Q: What does r²SCAN give for Zr3Pd2Pt (P21/m, No. 11)?
A: The calculated bandgap energy is 0.00 eV.

Task: estimate the HSE06 result for CsTl3In2Cl6 (C2/m, No. 12).
Answer: calculated bandgap energy 3.08 eV

Task: estimate the HSE06 result for Ca3Pm2UN6 (C2/m, No. 12) (remark: 4f levels left out).
Answer: calculated bandgap energy 2.47 eV

Q: What does HSE06 give for palladium(II) hexafluoroantimonate (P-1, No. 2)?
A: The calculated bandgap energy is 2.87 eV.

Task: estimate the r²SCAN+U result for SrLaFe2O6 (R32, No. 155).
Answer: calculated bandgap energy 0.00 eV

Q: What does r²SCAN+rVV10 give for C16H23N3O6 (P1, No. 1)?
A: The calculated bandgap energy is 2.85 eV.

Task: estimate the HSE06 result for Rb2LiPSe4 (Fddd).
Answer: calculated bandgap energy 2.68 eV

Task: estimate the HSE06 result for C8H6Br2O (P212121, No. 19).
Answer: calculated bandgap energy 4.12 eV

Q: What does r²SCAN+rVV10 give for C14H13BN6ORuS (P-1, No. 2)?
A: The calculated bandgap energy is 2.66 eV.

Q: What does HSE06 give for CeY3N4 (Cmmm, No. 65)?
A: The calculated bandgap energy is 0.00 eV.

Q: What does HSE06 give for Ca4Zn3FeSi8O24 (P1, No. 1)?
A: The calculated bandgap energy is 3.49 eV.

Task: estimate the r²SCAN result for AgPuO4 (Cmmm, No. 65).
Answer: calculated bandgap energy 0.00 eV

Q: What does r²SCAN give for Hf8C3P2N3 (P-3m1, No. 164)?
A: The calculated bandgap energy is 0.00 eV.

Task: estimate the r²SCAN result for Ca2RhIrSn4 (Amm2).
Answer: calculated bandgap energy 0.00 eV

Q: What does HSE06 give for Sc3Te2 (Pnma, No. 62)?
A: The calculated bandgap energy is 0.00 eV.

Q: What does r²SCAN give for InSbO3 (R3m, No. 160)?
A: The calculated bandgap energy is 3.44 eV.

Task: estimate the r²SCAN result for Ag5Zn2Sn (Immm).
Answer: calculated bandgap energy 0.00 eV

Q: What does r²SCAN give for KBa2Bi2O7 (I4mm, No. 107)?
A: The calculated bandgap energy is 0.00 eV.

Task: estimate the HSE06 result for KVO2(SO4) (P212121, No. 19).
Answer: calculated bandgap energy 3.27 eV

Task: estimate the HSE06 result for Ga2AlCrS6 (C2/c, No. 15).
Answer: calculated bandgap energy 2.29 eV

Q: What does HSE06 give for ordered In0.875Ga0.125P (F-43m, No. 216)?
A: The calculated bandgap energy is 1.41 eV.

Task: estimate the HSE06 result for CsCoTiSe3 (P21/m, No. 11).
Answer: calculated bandgap energy 0.86 eV

Task: estimate the HSE06 result for SrMg2Cu2Sn2 (R-3m, No. 166).
Answer: calculated bandgap energy 0.00 eV

Task: estimate the r²SCAN+rVV10 result for SrGe2S5 (Fd-3m, No. 227).
Answer: calculated bandgap energy 2.55 eV

Task: estimate the HSE06 result for K3Ce2TiS6 (C2/m, No. 12).
Answer: calculated bandgap energy 2.25 eV

Q: What does HSE06 give for high-pressure Ama2 lithium borohydride?
A: The calculated bandgap energy is 6.75 eV.

Q: What does HSE06 give for ZnRhF6 (R-3, No. 148)?
A: The calculated bandgap energy is 2.19 eV.

Q: What does r²SCAN give for Sr2PdSn2 (C2/m, No. 12)?
A: The calculated bandgap energy is 0.00 eV.

Task: estimate the HSE06 result for manganese chromate (P2/c, No. 13).
Answer: calculated bandgap energy 1.32 eV

Task: estimate the HSE06 result for Cs2LiTlF6 (Fm-3m, No. 225).
Answer: calculated bandgap energy 5.45 eV

Q: What does HSE06 give for TiAuGa (F-43m, No. 216)?
A: The calculated bandgap energy is 0.97 eV.

Q: What does r²SCAN give for Mg2AuZn3 (Fmmm, No. 69)?
A: The calculated bandgap energy is 0.00 eV.